First-principles data

With harmonic transition-state theory on rev-vdW-DF2, we obtain for the reaction SiH3N(CH3)2* → N(CH3)2* + SiH3* on Ni/Si-terminated NiSi(111) precovered with 1.9 acac per nm² (1.54 nm² cell, acac: acetylacetonate) (remark: this method missed its lab check on clean surfaces' barriers; no saddle, and the path may rise further; may be too fast, as any rise to the separated fragments isn't counted) a base-10 logarithm of the reaction probability per incident gas molecule at 300 °C, if not blocked by the layer of -6.8.

With RPBE//rev-vdW-DF2, we obtain for N₂H₄* → 2 NH₂* on Cp-precovered Ru(10-15) (1.8 Cp/nm²) (1.69 nm² cell) (remark: the clean surface's cell may differ in width) a change in apparent activation energy relative to the clean surface, both measured from the gas phase of 0.48 eV.

With TASK, we obtain for a Si dangling bond (backed by three N) with added F near the interface of Si3N4 on the polar faces of GaN (1.0 Å into the amorphous Si3N4 from interface 2, the N face, (000-1), of GaN against Si3N4) (remark: one site in one model; one charge is only metastable; the glass itself may hold the carrier; a lower structure may be missing; involves a charge at which the stack's own anions bond to each other; the carrier is trapped on other atoms nearby; the same calculation in HSE06 missed its lab check) a (+2/+1) charge transition level above the VBM of GaN of -0.55 eV.

With LC-ωPBE-D3(BJ)/SMD//B3LYP-D4, we obtain for the aqueous cleavage of the Si-N bond of Si(NH2)F2-N(SiH3)2 (a cluster model of silicon nitride) by HF2⁻ with NH4⁺ (3 further explicit waters, etchant at 1 mol/L, its parts already together, associative path) (remark: this method missed its lab check; the change with temperature is unreliable; probably overstates the barrier, as another protonated group would leave first; ωB97M-V's Si-N barriers are far below those from measured etch rates) a base-10 logarithm of the per-bond Eyring rate in s⁻¹ at 80 °C and a pre-associated etchant concentration of 1 mol L⁻¹ of 5.6.

With HSE06 (relaxed in HSE06) + transition-state theory with r²SCAN prefactors, we obtain for a-SnO₂ with interstitial H (156-atom sample no. 5) (remark: a learned potential made the glass; the activation energy is too high, to judge by measurements on In-Ga-Zn oxides) a log₁₀(D / cm² s⁻¹) in charge state +1 at 100 °C of -16.0, a log₁₀(D / cm² s⁻¹) in charge state +1 at 200 °C of -13.0, a log₁₀(D / cm² s⁻¹) in charge state +1 at 300 °C of -10.9 and a log₁₀(D / cm² s⁻¹) in charge state +1 at 400 °C of -9.5.

Calculations on Lu-doped tetragonal (P42/nmc) Hf₀.₅Zr₀.₅O₂ with Lu on 6.25% of cation sites and compensating vacancies on 1.56% of O sites (clamped to the polar phase's (111) plane at +2% biaxial strain, in its own lowest orientation, one quasi-random Hf15Zr15Lu2O63 cell) with LDA (remark: the same calculation in r2SCAN+rVV10 missed its lab check; the tetragonal cell is distorted, and is tetragonal only on average) yield a total energy difference with respect to the Pca2_1 ferroelectric film of 1.8 meV per formula unit.

With rev-vdW-DF2, we obtain for Al(CH₃)₃ adsorbed on CH₃-precovered Rh(211) with 7.5 CH₃ per nm² (1.07 nm² cell) (remark: this method missed its lab check on clean surfaces; an adsorbed state may be short-lived; it may split as it lands; it binds differently on the clean surface) an E_ads − E_ads(clean surface), positive if weaker of 1.88 eV.

With RPBE on rescaled r²SCAN geometries, we obtain for the B-N pair (interstitial B and interstitial N) in Mo [Im-3m] (108-site supercell, 2.45 Å apart, sharing 1 host neighbour, B beside 6 Mo, N beside 4 Mo) (remark: not checked against measurements; the interaction reaches far, so further shells and periodic images may matter) a binding energy (positive for attraction) of -0.506 eV.

With PBEsol ΔSCF on r²SCAN+rVV10 geometries, we obtain for a C atom (in C4H10N; bonded to 2 H, N and C; one of 2 alike) of reacted Ta(NtBu)(NEt2)3 (split into C12H29N3Ta (on O and Zr) and C4H10N (on Zr)) on bare monoclinic ZrO2(-111) (coverage 0.56 per nm²) (remark: its lab check passed, but had no case like this; other products may be lower) a BE(C 1s) relative to E_vac of the surface prior to adsorption (single-line experimental calibration) of 290.18 eV.

Calculations on the (Zr_Hf–W_Hf) defect complex in monoclinic HfO₂ [P2₁/c] (charge +1, spin 1/2, about C1 symmetry, nucleus: Hf with 7 O at 2.03 to 2.24 Å, 3.3 Å from the atom with the most spin) with DD-PBE0 on HSE06 geometries (remark: hardly checked against measurements for such a metal; the isotropic part lacks core polarization) yield an A_iso(¹⁷⁷Hf) of 9.80 MHz and a dipolar ¹⁷⁷Hf hyperfine coupling constant T (A∥ = a_iso + 2T) of 0.48 MHz.

With r²SCAN on HSE06 geometries, we obtain for P on Si's site next to Y on Zr's site in ZrSiO4 [I41/amd] (charge +1, spin 1/2, about Cs symmetry, nucleus: O with 1 Si at 1.69 Å, 1 Zr at 2.28 Å and 1 Y at 2.50 Å, with the most spin) (remark: in a test radical the isotropic part was over 25% off the all-electron value) a ¹⁷O hyperfine coupling (Axx + Ayy + Azz)/3 of -54.8 MHz and an A_dip(¹⁷O) (A∥ = A_iso + 2A_dip) of -71.8 MHz.

With binary-encounter-Bethe (BEB) theory on G0W0 levels//ωB97X-D3(BJ), we obtain for gaseous AsF2 (name: arsenic difluoride) (remark: not checked against measurements) a total ionization cross section at an incident electron energy of 70 eV of 5.49 Å², a total ionization cross section at an incident electron energy of 100 eV of 5.63 Å², a total ionization cross section at an incident electron energy of 200 eV of 4.87 Å², a total ionization cross section at an incident electron energy of 500 eV of 3.08 Å² and a total ionization cross section at an incident electron energy of 1000 eV of 1.93 Å².